First-principles data

formula; system; functional; remark; vertical charge transition level above the VBM of amorphous InGa3Zn2O8 (charge +1 → 0) [eV]; reorganization energy in the final charge state, q = +1 → 0 [eV]; mass-weighted distortion ΔQ (+1/0) [amu^½ Å]
interstitial O atom in the vicinity of the a-HfO2/a-InGa3Zn2O8 interface; d = 0.7 Å from interface 1 into a-HfO2, bonding: 2 O (q = +2), 2 Hf + 2 Zn (q = -2); HSE; "one site in one model; includes a wider rearrangement of the stack; not converged with the cell's size; this method missed its lab check; includes rebonding"; 3.94; 2.63; 25.6